Y2Ni4Ge2SbAs (space group Amm2) by PET-OMat-S (machine-learned potential) -> Hill shear modulus 39.31 GPa, E_Hill 105.2 GPa, maximum phonon frequency at Γ (simulation cell) 264.7 cm^-1, mixing enthalpy with respect to I4mm YNi2GeAs and I4mm YNi2GeSb -1.480 meV/atom, isotropic Poisson ratio (VRH) 0.338, aggregate compressional wave velocity V_P 4.670 km/s
NaSnH (space group P21/m) by r²SCAN -> mean distance between the sodium site and the 3 closest atoms 2.466 Å
ordered In0.4Al0.6As (space group I-4m2), using the Ga2Al3As5 cell parameters by GGA-PBEsol -> lowest zone-center optical phonon frequency (negative if imaginary) 30.39 cm^-1
Mn4Fe3Ni (space group Fmm2) by GGA-PBEsol -> density ρ 9.171 g/cm³, mean NN distance 2.389 Å, a-axis length 4.884 Å, b 7.770 Å, cell length c 8.512 Å, average bond length from Fe to its 12 closest atoms 2.421 Å
Co3NiMn4 (space group Im-3m) by r²SCAN (remark: without LO-TO splitting) -> maximum zone-center phonon frequency (no LO-TO splitting) 315 cm^-1
InGaAl2P4 (space group R3m) by HSE -> calculated electronic band gap 1.86 eV
In4N3As (space group Pmm2) by rMS-RPBEl (remark: doubtful: it includes the strain energy of another functional's geometry) -> E_form 0.26 eV atom⁻¹
VGeAs (space group I4mm), using the NbGeAs cell parameters by TM -> density of states within about 0.2 eV of the Fermi energy 0.645 states/eV per atom, ⟨v_F⟩ 3.254 10⁵ m/s
YCuSn (space group P4/nmm) by HSE -> density of states within about 0.2 eV of the Fermi energy 0.215 states/eV per atom, Hill shear modulus 42.63 GPa, E_Hill 108.2 GPa, c11 139.1 GPa, c12 37.80 GPa, c13 54.04 GPa
ordered WSi0.5Ge1.5 (space group Amm2) by PET-MAD-S 1.6 (machine-learned potential) -> E_form 0.04 eV atom⁻¹
ZrTi4MoN6 (space group P3m1) by PET-OMAD-S (machine-learned potential) -> bulk modulus B 266 GPa
Sc2NiAs (space group Amm2) by PET-OMat-S (machine-learned potential) -> bulk modulus B 103 GPa